Calculated properties

otherwise Cl-covered Ge(001)-2×1, reaction GeH4(g) → GeH3* + H* (dissociative adsorption) at the two atoms of one dimer (bare Ge and bare Ge), 2.56 nm² cell by r2SCAN+rVV10 -> d(Ge–Ge) at the TS (bond formed) 3.07 Å, R(H-Ge) in the transition-state geometry, new bond 1.68 Å, d(Ge–H) at the TS (bond cleaved) 2.05 Å, minimum possible magnitude of the imaginary frequency at the saddle point 546 cm^-1